Computed values

At the DFT-LDA level, perovskite BaTiO3 with 1 Bi for Ba and 1 Sc for Ti in 8 formula units (one quasi-random cell, stress-free) (remark: not checked against measurements) shows an energy relative to 0.875 perovskite BaTiO3 + 0.125 perovskite BiScO3 of 32.3 meV per formula unit.